1. triclinic C12H24N10O8Zn (P-1, triclinic): r2SCAN with spin–orbit coupling valence-band spin splitting 0.00 meV, k-linear spin-splitting coefficient of the valence band 0.00 eV Å, conduction-band spin splitting 0.00 meV, conduction-band spin-splitting coefficient α 0.00 eV Å
2. orthorhombic La2AuN (Cmcm, orthorhombic): r2SCAN theoretical E_gap with SO coupling 0.00 eV
3. tetragonal NbPd12Cu3 (P4/mmm, tetragonal): r2SCAN Nb 4d PDOS per atom integrated over occupied states 3.9, mean energy of the filled niobium 4d states measured from the Fermi level -3.36 eV, Pd 4d PDOS per atom integrated over occupied states 9.3, mean energy of the filled palladium 4d states measured from the Fermi level -2.81 eV, Cu 3d PDOS per atom integrated over occupied states 9.8, mean energy of the filled copper 3d states measured from the Fermi level -2.00 eV
4. rhombohedral AlSnSe (R-3m, rhombohedral): r2SCAN+rVV10 average Al Bader charge 1.93 e, average Sn Bader charge -0.46 e, average Se Bader charge -1.46 e
5. orthorhombic Zr4IrPd (Cmmm, orthorhombic): r2SCAN electric field gradient Vzz at Pd -5.91 ×10²¹ V/m², EFG asymmetry parameter η at the Pd site 0.01, modulus of the palladium nuclear quadrupole coupling e²Qq/h 94.3 MHz, highest ν_NQR(Pd) 28.3 MHz
6. orthorhombic NaPbIF2 (Cmcm, orthorhombic): r2SCAN m*_DOS (electrons) 0.86 m_e, electron effective density of states (Nc) at 300 K 2e+19 cm⁻³, spacing of the two lowest CBs 0.64 eV, effective mass (holes) 0.83 m_e, hole density-of-states effective mass 5.0 m_e, valence-band effective DOS at 300 K 2.8e+20 cm⁻³
7. rhombohedral ZnGa2Al4 (R-3m, rhombohedral): r2SCAN mean atoms-in-molecules (AIM) basin volume for Zn 16.9 Å^3, mean atoms-in-molecules (AIM) basin volume for Ga 18.4 Å^3, mean atoms-in-molecules (AIM) basin volume for Al 14.6 Å^3
8. tetragonal CdFe2F6 (P42/mnm, tetragonal): r2SCAN+U ΔE to next VB (same spin) 0.00 eV
9. Cs2NaLi3Sb2 (Pm): r2SCAN+rVV10 electric field gradient Vzz at Na 2.16 ×10²¹ V/m², EFG asymmetry parameter η at the Na site 0.04, modulus of the sodium nuclear quadrupole coupling e²Qq/h 5.43 MHz, highest ν_NQR(Na) 2.72 MHz
10. hexagonal HfNi6Si4 (P-6m2, hexagonal): r2SCAN L* 74, a* value 1, b* 2, CIELAB chroma C* 2
11. LiCoInF6 (P42nm): r2SCAN+U modulus of the cobalt nuclear quadrupole coupling e²Qq/h 100 MHz, highest ν_NQR(Co) 21.5 MHz, electric field gradient Vzz at In 5.17 ×10²¹ V/m², EFG asymmetry parameter η at the In site 0.66, modulus of the indium nuclear quadrupole coupling e²Qq/h 96.6 MHz, highest ν_NQR(In) 15.5 MHz
12. monoclinic C3H4KN7O (P21, monoclinic): r2SCAN+rVV10 band gap pressure coefficient -40.2 meV/GPa, theoretical derivative of the band gap with respect to ln V 0.77 eV, theoretical direct-gap volume deformation potential aV 0.57 eV, hydrostatic bulk modulus 19.1 GPa